DFT results

monoclinic Hf2ZrNi2Pd2Sb4 [Pm] | r²SCAN | resistivity times mean free path along worst axis 140 ×10⁻¹⁶ Ω m²
tetragonal Ba2SrMg3 [P4/mmm] | r²SCAN | field gradient Vzz (Ba) -1.55 ×10²¹ V/m² | field gradient's asymmetry (Ba) 0.00 | quadrupole coupling size (Ba) 8.83 MHz | highest NQR line (Ba) 4.42 MHz | field gradient Vzz (Sr) 1.56 ×10²¹ V/m² | field gradient's asymmetry (Sr) 0.00
cubic Y6Zn23 [Fm-3m] | r²SCAN | mean Bader basin volume (Y) 17.4 Å³ | mean Bader basin volume (Zn) 16.8 Å³
monoclinic Cu3(SeO3)2Cl2 [C2/m] | r2SCAN+U+rVV10 | mean Bader basin volume (Cu) 10.5 Å³ | mean Bader basin volume (Se) 15.5 Å³ | mean Bader basin volume (Cl) 28.5 Å³ | mean Bader basin volume (O) 12.5 Å³
rhombohedral Mg2PH [R-3m] | r²SCAN | electrons per atom (filled shells, P 3p) 5.1 | band centre from the valence band top (filled shells, P 3p) -1.66 eV | electrons per atom (filled shells, H 1s) 1.7 | band centre from the valence band top (filled shells, H 1s) -3.26 eV
CrMnAs2 [P-3m1] | r²SCAN | magnetisation 1.16 T | spin polarisation at Fermi level 55 %
tetragonal Co4Ga [I4/m] | r²SCAN | states at the Fermi level per eV per atom of its element (Co 3d) 0.72 | states at the Fermi level per eV per atom of its element (Ga 4s) 0.052 | states at the Fermi level per eV per atom of its element (Ga 4p) 0.22
K3Tm3ZrS8 [R-3m] | r2SCAN+rVV10 | quadrupole coupling size (Zr) 5.03 MHz | highest NQR line (Zr) 1.51 MHz
orthorhombic Ba5SrAg6 [Cmmm] | r²SCAN | elastic constant (C44) 12.2 GPa | elastic constant (C55) 12.6 GPa | elastic constant (C66) 12.3 GPa
triclinic Tl3Co2Br8 [P-1] | r2SCAN+U+rVV10 | formation energy -0.68 eV per atom
reznitskyite (CaMgVO4F) | GW (G0W0@r2SCAN) | computed band gap 6.64 eV
cubic Zr3SnO4F6 [Fm-3m] | HSE06 | computed least direct gap 4.07 eV | computed band gap with spin-orbit coupling 3.28 eV | computed least direct gap with spin-orbit coupling 4.05 eV
PuAuAs2 [P4/nmm] | r²SCAN | volume 20.6 Å³ per atom
tetragonal HfRh2Si2 [I4/mmm] | r²SCAN | electrons per atom (filled shells, Hf 5d) 2.9 | band centre from the Fermi level (filled shells, Hf 5d) -2.91 eV | electrons per atom (filled shells, Rh 4d) 8.4 | band centre from the Fermi level (filled shells, Rh 4d) -3.69 eV | electrons per atom (filled shells, Si 3p) 2.9 | band centre from the Fermi level (filled shells, Si 3p) -4.61 eV
cubic CsEuF3 [Pm-3m] | r2SCAN+U | mean spins with what they induce (Eu) 6.99 μB
G-phase Ti6Ni16Ge7 | r²SCAN | mean Bader basin volume (Ti) 11.1 Å³ | mean Bader basin volume (Ni) 12.5 Å³ | mean Bader basin volume (Ge) 13.3 Å³
triclinic La3IrAg [P-1] | r²SCAN | electrons per atom (filled shells, Ag 4d) 9.8 | band centre from the Fermi level (filled shells, Ag 4d) -4.92 eV
tetragonal YSnTe [P4/nmm] | r2SCAN+rVV10 | elastic constant (C11) 120 GPa | elastic constant (C12) 51.0 GPa | elastic constant (C13) 31.5 GPa | elastic constant (C33) 95.2 GPa | elastic constant (C44) 26.4 GPa | elastic constant (C66) 67.7 GPa
hexagonal BaAg6In4 [P-6] | r²SCAN | bulk modulus 64 GPa
monoclinic Rb2AgAmBr6 [C2/m] | r2SCAN+rVV10 | formation energy -1.63 eV per atom
monoclinic ordered GeI1.5Br0.5 [C2/m] | r2SCAN+rVV10 | band centre from the valence band top (filled shells, Br 4p) -2.65 eV
rhombohedral Rb3K3PuBr8 [R-3m] | r2SCAN+U | volume 41.0 Å³ per atom
hexagonal La6GaSn2 [P-62m] | r²SCAN | site moments (Ga) -0.11 μB | site moments (Sn) -0.07 μB
rhombohedral Sc4Pd2AuGa [R-3m] | r²SCAN | mean Bader basin volume (Sc) 11.2 Å³ | mean Bader basin volume (Pd) 25.8 Å³ | mean Bader basin volume (Au) 28.5 Å³ | mean Bader basin volume (Ga) 23.4 Å³